Computed values

When LaMg4Cu in P-62m is calculated with PBEsol, the mean linear thermal expansion coefficient at 300 K (full QHA, PBEsol) is 18.8 ppm/°C, the absolute ratio of negative- to positive-Grüneisen mode contributions to thermal expansion at 300 K (PBEsol) is 0.0 % and the adiabatic dT/dP at T = 300 K (DFT-PBEsol) is 8.9 K/GPa.
When HfZr5 in P-62m is calculated with PBEsol, the mean linear thermal expansion coefficient at 300 K (full QHA, PBEsol) is 6.2 ppm/°C and the fraction of the positive thermal expansion canceled by negative-Grüneisen modes at 300 K (PBEsol) is 0.0 %.